DFT results

α-cristobalite SiO2(101) with 4.9 single silanols per nm², band of the Si-O stretch of OH bonded to Si (mixed with the bend of OH bonded to Si; motion of the slab's own bonds; 2 modes per cell) at the reacting site before the step Mo(CO)6 → Mo(CO)5* + CO, 1.6 nm² cell by DFT (PBEsol) (remark: not checked against measurements) => integrated IR absorption intensity per cell, polarised along the surface normal 170 km/mol
bare silicon (001) surface with a 2×1 reconstruction, band of the wag of AsH2 bonded to Ge (one mode per cell) at the reacting site after the step AsH3(g) → AsH2* + H* (at neighbouring atoms of two dimers in one row (bare Ge and bare Ge)), simulation cell of 2.4 nm² by r2SCAN+rVV10 (remark: not checked against measurements; this method's intensities are noisy on Si and Ge, and weak ones by twofold or more; the product may have lower forms) => integrated IR absorption intensity per cell, polarised along the surface normal 4.8 km/mol